DFT results

formula & space group & case & functional & remark & highest spin moment of any atom [μ_B] \\
\hline
Cs2InCrI6 & Fm-3m & - & DFT-HSE06 & not the ground state & 3.356 \\
Hf2Zr2VS10 & C2/m & - & HSEsol & - & 1.126 \\
MnIn2HfO6 & R3 & - & MVS & - & 4.552 \\
CrNbCN & R3m & - & HISS & - & 2.505 \\
AgTl2CrCl6 & C2/m & - & DFT-PBEsol & - & 2.742 \\
delafossite ScCuO2 & R-3m & As substituting for Cu, 1 in 7 & DFT-r2SCAN & doubtful: differences from other cells or methods may come from unequal k-meshes, smearings or other settings & 0.330 \\
MnTe2S6 & C2/m & neutral tellurium interstitial, 27 atoms per supercell & r2SCAN+rVV10 & - & 3.734 \\
InGaAs2 & R3 & neutral arsenic-site vacancy (site 1 of 4), 32 atoms per supercell & r2SCAN+rVV10 & - & 0.074 \\